In₄Ni₂Mg [R3̄m, No. 166] by r2SCAN -> a-axis length 4.320 Å, c 26.93 Å, density 6.880 g/cm³, mean nearest-neighbour (NN) spacing 2.646 Å, shortest interatomic distance 2.631 Å
Ir₆MoTa₅ [Cm, No. 8], middle pair by r2SCAN -> a-axis length 9.655 Å, cell parameter along the b axis 5.675 Å, c 13.73 Å, closest separation of the Mo atom pair 3.860 Å